Computed values

According to r2SCAN+rVV10, a zero-bias junction of FE Hf0.5Zr0.5O2(001) (Pca2_1) with N-terminated TiN(111) on both sides (6 cation planes thick, ordered alloy, rock-salt TiN strained to fit the film, abrupt single-domain model, polarization counted from cubic fluorite) (remark: not checked against measurements; rough, as the film has no bulk-like middle; an electrode reconstructed) has an out-of-plane polarization in the film's middle as a share of the bulk's of 130 %.

According to r2SCAN+rVV10, a capacitor stack at 0 V (film: wurtzite ZnO (0001), both electrodes: N-terminated MoN (0001)) (8 cation planes thick, NiAs-type MoN strained to fit the film, abrupt single-domain model) (remark: not checked against measurements; an electrode reconstructed; carriers spilled into the film in r2SCAN+rVV10, so barriers and fields reflect a pinned band edge, not the interface) has an out-of-plane polarization in the film's middle as a share of the bulk's of 97 %.

According to r2SCAN+rVV10, (0001)-oriented wurtzite ZnO between shorted (110)-oriented molybdenum electrodes (8 cation planes thick, bcc Mo strained to fit the film, single domain) (remark: not checked against measurements; an interface reacted; carriers spilled into the film in r2SCAN+rVV10, so barriers and fields reflect a pinned band edge, not the interface) has an out-of-plane polarization in the film's middle as a share of the bulk's of 100 %.

According to r2SCAN+rVV10, tetragonal P4mm PbTiO3 (001) grown on a SrO-terminated SrRuO3(001) bottom electrode and capped with an Al(001) top electrode, in short circuit (17 cation planes thick, ending in TiO2, cubic perovskite SrRuO3 and fcc Al strained to fit the film, abrupt single-domain model, polarized away from the top interface) (remark: not checked against measurements; an electrode reconstructed; carriers spilled into the film in r2SCAN+rVV10, so barriers and fields reflect a pinned band edge, not the interface) has an out-of-plane polarization in the film's middle as a share of the bulk's of 98 %.

At the r2SCAN+rVV10 level, a shorted Hf0.5Zr0.5O2 FeCAP (Pca21 phase, (001) orientation) with RuAl(110) on both sides (8 cation planes thick, ordered alloy, CsCl-type RuAl strained to fit the film, abrupt single-domain model, polarization counted from cubic fluorite, with 1 O removed for each outermost cation at its top interface, polarized toward the top interface) (remark: not checked against measurements) shows an out-of-plane polarization in the film's middle as a share of the bulk's of 78 %.

At the r2SCAN+rVV10 level, the Ru/o-Hf0.5Zr0.5O2/Ru stack in short circuit ((111)-oriented Pca2_1 film, (0001)-oriented metal) (6 cation planes thick, ordered alloy, hcp Ru strained to fit the film, abrupt single-domain model, polarization counted from cubic fluorite, with Mo in place of all the outermost cations and 1 O added for each outermost cation at its top interface, polarized away from the top interface) (remark: not checked against measurements) shows an out-of-plane polarization in the film's middle as a share of the bulk's of 81 %.

At the r2SCAN+rVV10 level, a shorted capacitor of polar (Pca21) HfO2 (001) between Zr-ended ZrB2(0001) electrodes (8 cation planes thick, AlB2-type ZrB2 strained to fit the film, abrupt single-domain model, polarization counted from cubic fluorite) (remark: not checked against measurements) shows an out-of-plane polarization in the film's middle as a share of the bulk's of 91 %.